Calculations on TcZnO3F3 in Pmn21 with DD-RSH-CAM yield a calculated band gap by DD-RSH-CAM of 5.89 eV.
With DD-RSH-CAM, we obtain for KBa3CN5F4 in Cmme a calculated band gap by DD-RSH-CAM of 6.38 eV.